DFT results

When ZrTa2SiC4 (space group P3m1) is calculated with HISS, the electronic density of states near the Fermi level (within about 0.2 eV) is 0.428 states/eV per atom, the arithmetic mean of the Voigt and Reuss shear moduli is 70.56 GPa, the E_VRH is 189.3 GPa, the elastic stiffness c11 is 321.0 GPa, the elastic stiffness c12 is 148.6 GPa and the elastic stiffness c13 is 143.8 GPa. We ran MACE-MPA-0 (machine-learned potential) on Fe3Mn2Ni5 (space group P3m1) and found that its elastic stiffness c44 is 63.47 GPa, its Hill-averaged Poisson ratio is 0.306, its longitudinal sound speed in the polycrystalline material is 5.702 km/s, its transverse sound velocity vt of the polycrystalline aggregate is 3.016 km/s and its Debye temperature from elastic constants is 449.4 K. When Zr4FeCu3 (space group P4/mmm) is calculated with SevenNet-0 (machine-learned potential) (remark: doubtful: it relaxed to a cell whose proportions differ from the given one's by over 8%; without LO-TO splitting), the top zone-centre optical mode is 183 1/cm. When tetragonal CaNiN (space group P4/mmm) (ε = +1.6% along [001], all other strain components zero) is calculated with MACE-MPA-0 (machine-learned potential), the E(ε) − E(0) is 5.307 meV per atom and the uniaxial normal stress (compression negative) is 7.003 GPa.